Calculated properties

r2SCAN predicts that MnAlSn (Pnma) (-0.8% (001) biaxial strain) has an energy relative to the unstrained structure of 1.102 meV atom⁻¹ and a half-trace of the in-plane stress tensor (compression negative) of -1.462 GPa.

CHGNet 0.3.0 (machine-learned potential) gives Sr2Bi2O7 (Imma) (-2.4% uniaxial strain along [001]) an energy relative to the unstrained structure of 3.448 meV atom⁻¹ and a uniaxial stress (tension positive) of -2.835 GPa.

r2SCAN gives Y<sub>2</sub>AlInO<sub>6</sub> (Cm) (-3% (100) biaxial strain) an energy relative to the unstrained structure of 21.23 meV atom⁻¹ and a half-trace of the in-plane stress tensor (compression negative) of -9.110 GPa.

r2SCAN predicts that chalcopyrite-type zinc tin antimonide (+1.5% (110) biaxial strain, out-of-plane dimension fixed) has an energy relative to the unstrained structure of 4.860 meV atom⁻¹ and a half-trace of the in-plane stress tensor (compression negative) of 1.557 GPa.

optB86b-vdW+U predicts that MgZnSSe (R3m) (-2.4% (10-10) biaxial strain, out-of-plane dimension fixed) has an energy relative to the unstrained structure of 12.10 meV atom⁻¹ and a half-trace of the in-plane stress tensor (compression negative) of -3.581 GPa.

SCAN predicts that Sc<sub>2</sub>AlN<sub>3</sub> (I4/mmm) (under uniaxial strain of +1.5% in the [001] direction) has an energy relative to the unstrained structure of 2.270 meV atom⁻¹ and a uniaxial stress (tension positive) of 4.594 GPa.

PET-MAD-S 1.6+D3(BJ) (machine-learned potential) predicts that Fr2AgAsCl6 (Fm-3m) (-1.2% biaxial strain in the (001) plane) has an energy relative to the unstrained structure of 2.105 meV atom⁻¹ and a half-trace of the in-plane stress tensor (compression negative) of -1.012 GPa.

PET-MAD-S 1.6 (machine-learned potential) predicts that aluminum tetraoxycarbide (Cmc2<sub>1</sub>) (under uniaxial strain of +2% in the [010] direction) has an energy relative to the unstrained structure of 1.929 meV atom⁻¹ and a uniaxial stress (tension positive) of 2.535 GPa.

Stillinger-Weber (force field) predicts that Cd<sub>3</sub>HgS<sub>2</sub>Se<sub>2</sub> (R3m) (+3.38% shear, axes [0001] and [11-20]) has an energy relative to the unstrained structure of 2.730 meV atom⁻¹ and a shear stress τ of 0.979 GPa.

PBEsol gives Na2TaBiO6 (R3) (+1.6% biaxial strain in the (10-10) plane, other dimensions held) an energy relative to the unstrained structure of 5.807 meV atom⁻¹ and a half-trace of the in-plane stress tensor (compression negative) of 4.492 GPa.

PBEsol predicts that Sr<sub>2</sub>ZrTiO<sub>6</sub> (C2/m) (-0.8% (001) biaxial strain) has an energy relative to the unstrained structure of 1.531 meV atom⁻¹ and a half-trace of the in-plane stress tensor (compression negative) of -2.424 GPa.

PBEsol predicts that Hg<sub>4</sub>Zn<sub>2</sub>S<sub>3</sub>Se<sub>3</sub> (P3m1) (-2.25% (0001) biaxial strain, out-of-plane dimension fixed) has an energy relative to the unstrained structure of 10.16 meV atom⁻¹ and a half-trace of the in-plane stress tensor (compression negative) of -3.042 GPa.

PBEsol predicts that Cs2GeP2 (Ibam) (-1.2% biaxial strain in the (100) plane) has an energy relative to the unstrained structure of 1.660 meV atom⁻¹ and a half-trace of the in-plane stress tensor (compression negative) of -0.674 GPa.

PBEsol gives 8H-ZnS (P63mc) (-3.6% biaxial strain in the (10-10) plane, other dimensions held) an energy relative to the unstrained structure of 30.74 meV atom⁻¹ and a half-trace of the in-plane stress tensor (compression negative) of -7.663 GPa.

PBEsol predicts that CsKPbF6 (P3m1) (-3% biaxial strain in the (0001) plane) has an energy relative to the unstrained structure of 4.670 meV atom⁻¹ and a half-trace of the in-plane stress tensor (compression negative) of -1.405 GPa.

PET-MAD-S 1.6 (machine-learned potential) gives MoSi2-type Zr<sub>2</sub>Pd (I4/mmm) (+4.5% shear, axes [110] and [001]) an energy relative to the unstrained structure of 7.148 meV atom⁻¹ and a shear stress τ of 2.507 GPa.